formula  symmetry  system  theory  remark  result
Ni3PdFe  #2  (001) slab, film 10.7 angstroms in thickness  HSE12s  -  density of states within about 0.2 eV of the Fermi level 0.242 states/eV per atom; spin polarisation near the Fermi level -7.73 %; largest spin moment on one atom 3.644 μB
Hf2ZnCaN4  #63  Li-on-Zn substitution (LiZn), substitution level 1/4  HSE06  -  theoretical widest gap near the Fermi level 1.532 eV; theoretical gap between filled and empty levels 0.000 eV
Al2Ir3Ta  #123  Ga-on-Al substitution (GaAl), substitution level 1/8  HSE06  doubtful: it includes the strain energy of another functional's geometry  substitution energy 1.11 eV
Sc3Au2AlZn3  Cm  -  PBEsol  -  volume 17.3 Å³/atom
sodium hexachloropalladate(IV)  #148  2D sheet, 3-layer  LDA  -  ionization energy 7.86 eV
ordered La4PtSeTe0.5S1.5  #12  -  PET-MAD-S 1.6 (machine-learned potential)  -  energy of formation -2.01 eV/atom
AgPdPtB  #160  (11-20) slab, film 7.7 angstroms in thickness  HSE06  -  work function 4.84 eV
D019 Ti3In  P63/mmc  Na substituting for Ti, 5.56% Na  r2SCAN  -  density of states within about 0.4 eV of the Fermi level 1.158 states/eV per atom
IrRhCoCu  P3m1  (11-20) surface, 5.3 Å film  r2SCAN  -  density of states within about 0.2 eV of the Fermi level 0.782 states/eV per atom; spin polarisation near the Fermi level -58.78 %; largest spin moment on one atom 2.292 μB
NbTi4Ge3  #140  (101) slab, film 9.0 angstroms in thickness  r2SCAN  -  density of states within about 0.2 eV of the Fermi level 0.898 states/eV per atom
ZrRhGa  P-62m  Sc substituting for Zr, 5.56% Sc  HSE06  doubtful: the cells may differ in a second way, such as a distortion that only some of them made, so their differences needn't come from the stated change  density of states within about 0.4 eV of the Fermi level 0.421 states/eV per atom
AgCs2As  #63  -  optB88-vdW  -  theoretical band gap 0.98 eV
In2Ga6Se7S  Cm  -  rVV10  -  volume 26.6 Å³/atom
GaZr6Sb2  #189  -  optB86b-vdW  -  theoretical band gap 0.00 eV
CaLaS2  P4/mmm  (110) surface, 8.6 Å film  PBEsol  doubtful  density of states within about 0.2 eV of the Fermi level 0.327 states/eV per atom
Pt14MoNb  #123  neutral Pt vacancy defect (VPt) (site 4 of 5), pure-element reservoirs, 32-atom supercell  PET-OMAD-S (machine-learned potential)  -  defect formation energy 1.71 eV